Computed values

1. Se8TaZr3 (R-3m): r2SCAN+rVV10 interband ε_2 at 3 eV 3.2, interband ε_2 at 5 eV 11
2. Cu2InPd6 (C2/m): r²SCAN interband ε_2 at 3 eV 9.3, interband ε_2 at 5 eV 5.5
3. Au2Sc2Sn (P4/mbm): r²SCAN interband ε_2 at 3 eV 14, interband ε_2 at 5 eV 8.1
4. AuInScY (F-43m): r²SCAN interband ε_2 at 3 eV 14, interband ε_2 at 5 eV 9.4
5. Pr3Sn (Pm-3m): r²SCAN interband ε_2 at 0.5 eV 45, interband ε_2 at 0.75 eV 39, interband ε_2 at 1 eV 39, interband ε_2 at 1.25 eV 45, interband ε_2 at 1.5 eV 36, interband ε_2 at 2 eV 17
6. AgAuHfZr (P4mm): r²SCAN interband ε_2 at 0.5 eV 7.4, interband ε_2 at 0.75 eV 5.9, interband ε_2 at 1 eV 15, interband ε_2 at 1.25 eV 26, interband ε_2 at 1.5 eV 25, interband ε_2 at 2 eV 21
7. ordered ScMg0.5Zn0.5Ga (P-6m2): r²SCAN interband ε_2 at 3 eV 14, interband ε_2 at 5 eV 9.6
8. NiRuIrPt (P4mm): r²SCAN interband ε_2 at 3 eV 18, interband ε_2 at 5 eV 5.7
9. Pd3Pt2Sb2 (C2/m): r²SCAN interband ε_2 at 3 eV 11, interband ε_2 at 5 eV 7.6
10. BaAg2Al2 (P4/nmm): r²SCAN interband ε_2 at 0.5 eV 69, interband ε_2 at 0.75 eV 45, interband ε_2 at 1 eV 32, interband ε_2 at 1.25 eV 28, interband ε_2 at 1.5 eV 23, interband ε_2 at 2 eV 11
11. In2Li2Mg2NiPt (P-4m2): r²SCAN interband ε_2 at 3 eV 8.2, interband ε_2 at 5 eV 6.1
12. HfPt9Sc2 (P4/mmm): r²SCAN interband ε_2 at 0.5 eV 15, interband ε_2 at 0.75 eV 23, interband ε_2 at 1 eV 17, interband ε_2 at 1.25 eV 19, interband ε_2 at 1.5 eV 19, interband ε_2 at 2 eV 34
13. NbRu2Ti (P4/mmm): r²SCAN interband ε_2 at 0.5 eV 54, interband ε_2 at 0.75 eV 64, interband ε_2 at 1 eV 42, interband ε_2 at 1.25 eV 25, interband ε_2 at 1.5 eV 24, interband ε_2 at 2 eV 31
14. HfRh5Sc2Si2 (P4/mbm): r²SCAN interband ε_2 at 0.5 eV 41, interband ε_2 at 0.75 eV 38, interband ε_2 at 1 eV 25, interband ε_2 at 1.25 eV 20, interband ε_2 at 1.5 eV 15, interband ε_2 at 2 eV 13
15. AgBi2La (P4/nmm): r2SCAN+rVV10 interband ε_2 at 3 eV 15, interband ε_2 at 5 eV 7.1
16. In2IrPd3Y2 (P3m1): r²SCAN interband ε_2 at 3 eV 8.7, interband ε_2 at 5 eV 7.2
17. Ti2Ni2Cu2InAl (P-4m2): r²SCAN interband ε_2 at 3 eV 14, interband ε_2 at 5 eV 11
18. La5NiIn2 (Pbam): r²SCAN interband ε_2 at 3 eV 9.3, interband ε_2 at 5 eV 5.2
19. Au7Cs4Sn2 (R-3m): r²SCAN interband ε_2 at 0.5 eV 17, interband ε_2 at 0.75 eV 12, interband ε_2 at 1 eV 6.4, interband ε_2 at 1.25 eV 8.2, interband ε_2 at 1.5 eV 9.8, interband ε_2 at 2 eV 6.7
20. CuScTiZn (F-43m): r²SCAN interband ε_2 at 0.5 eV 63, interband ε_2 at 0.75 eV 36, interband ε_2 at 1 eV 29, interband ε_2 at 1.25 eV 18, interband ε_2 at 1.5 eV 15, interband ε_2 at 2 eV 8.5
21. C2ZnZr4 (Cmcm): r²SCAN interband ε_2 at 0.5 eV 50, interband ε_2 at 0.75 eV 36, interband ε_2 at 1 eV 26, interband ε_2 at 1.25 eV 20, interband ε_2 at 1.5 eV 17, interband ε_2 at 2 eV 12
22. Sc5MgAl6 (Immm): r²SCAN interband ε_2 at 0.5 eV 50, interband ε_2 at 0.75 eV 26, interband ε_2 at 1 eV 21, interband ε_2 at 1.25 eV 28, interband ε_2 at 1.5 eV 34, interband ε_2 at 2 eV 27
23. Au4InMg2Y (R-3m): r²SCAN interband ε_2 at 3 eV 7.7, interband ε_2 at 5 eV 4.7
24. CuP2Sm (I4/mmm): r²SCAN interband ε_2 at 0.5 eV 17, interband ε_2 at 0.75 eV 21, interband ε_2 at 1 eV 15, interband ε_2 at 1.25 eV 11, interband ε_2 at 1.5 eV 12, interband ε_2 at 2 eV 14
25. La2RhPd4Sb3 (P-4m2): r²SCAN interband ε_2 at 3 eV 10, interband ε_2 at 5 eV 7.6
26. Al9Pt4Sc11 (Cmmm): r²SCAN interband ε_2 at 0.5 eV 53, interband ε_2 at 0.75 eV 39, interband ε_2 at 1 eV 32, interband ε_2 at 1.25 eV 26, interband ε_2 at 1.5 eV 24, interband ε_2 at 2 eV 23
27. HfRh2 (Pnma): r²SCAN interband ε_2 at 0.5 eV 73, interband ε_2 at 0.75 eV 54, interband ε_2 at 1 eV 40, interband ε_2 at 1.25 eV 38, interband ε_2 at 1.5 eV 33, interband ε_2 at 2 eV 23
28. Cu4AuZn (P21/m): r²SCAN interband ε_2 at 0.5 eV 58, interband ε_2 at 0.75 eV 21, interband ε_2 at 1 eV 15, interband ε_2 at 1.25 eV 19, interband ε_2 at 1.5 eV 19, interband ε_2 at 2 eV 8.5
29. CuGeSi3Zr2 (Cmcm): r²SCAN interband ε_2 at 0.5 eV 35, interband ε_2 at 0.75 eV 34, interband ε_2 at 1 eV 39, interband ε_2 at 1.25 eV 30, interband ε_2 at 1.5 eV 27, interband ε_2 at 2 eV 24
30. Sc3Ir4Zn (P4/mmm): r²SCAN interband ε_2 at 3 eV 9.0, interband ε_2 at 5 eV 17
31. B4IrMg (Pbam): r²SCAN interband ε_2 at 3 eV 11, interband ε_2 at 5 eV 10
32. ordered NiRhGe0.5Si0.5 (P4mm): r²SCAN interband ε_2 at 3 eV 15, interband ε_2 at 5 eV 8.9